With DFT-PBEsol, we obtain for monoclinic Mg5CaSe6 (No. 12) a mean electron effective mass of 0.34 electron masses. Calculations on the (110) surface of Fe3PtNi2 (P4/mmm) (5.5 Å film) with SevenNet-0 (machine-learned potential) yield a surface energy of 1.9 J/m². Calculations on Ge_{In} (site 3 of 3) in tetragonal ordered In0.75Ga0.25As (No. 115) (1 of 12 replaced) with DFT (LDA) (remark: doubtful: it includes the strain energy of another functional's geometry) yield a substitution energy of 0.8 eV. Calculations on Au_{Fe} in double perovskite WFeBa2O6 (No. 225) (1 of 4 replaced) with WC (remark: doubtful: it includes the strain energy of another functional's geometry) yield a substitution energy of 4.6 eV. Calculations on the (11-20) surface plane of trigonal Ru2BaO6 (No. 162) (film thickness 5.3 Å) with DFT (r2SCAN) yield an electron affinity of 4.7 eV. Calculations on V_{Pt}^0 in cubic PtRh3 (No. 221) (32-atom simulation cell, Pt-rich chemical potentials) with DFT-PBEsol yield a formation energy of 2.3 eV. With DFT (LDA), we obtain for rhombohedral Hf4CaSr3Sb8 (No. 166) a density of states within about 0.4 eV of the Fermi level of 0.260 states/eV per atom. Calculations on hexagonal AlMgCa (No. 189) with DFT (r2SCAN) yield a formation energy of -0.2 eV per atom. Calculations on tetragonal AuBa2Te2F2 (No. 115) with hybrid DFT (HSE06) yield a density of states within about 0.4 eV of the Fermi level of 0.374 states/eV per atom. Calculations on a (0001) film of MnIr2Al4 (about 13 Å thick (on the ordered crystal's own axes), with In for the outermost Al) with r2SCAN+SOC yield a net magnetic moment of 0.5 μB per atom. With PBE0, we obtain for orthorhombic Rb2AsP2 (No. 69) a theoretical widest gap near the Fermi level of 1.877 eV and a theoretical gap between filled and empty levels of 1.877 eV. Calculations on Te_{Se} (next to 1 Hf and 2 Ta) in monoclinic TaHf2TiSe8 (No. 12) (1 of 24 replaced) with vdW-DF-cx yield a density of states within about 0.4 eV of the Fermi level of 0.379 states/eV per atom.